Calculated properties

Crystal & System & Method & Remark & Bond length Cl-Al [Å] & Bond length Cl-Ga (to the surface) [Å] & Height above the adsorbate-free surface's top heavy atom [Å] \\
\hline
bare GaN(10-10) & Cl atom (in AlCl2; bonded to Al, and to Ga of the surface) of reacted AlCl3 (split into AlCl2 (on Ga and N) and Cl (on Ga)), coverage 1.01 per nm² & r2SCAN+rVV10 & other products may be lower & 2.24 & 2.49 & 2.3 \\